Computed values

| formula | symmetry | theory | Sommerfeld constant from r2SCAN with any spin-orbit coupling correction included [mJ/(mol K²)] |
|---|---|---|---|
| cubic RuTcZr2 | Fm-3m | r2SCAN with the coupling to phonons | 4.26 |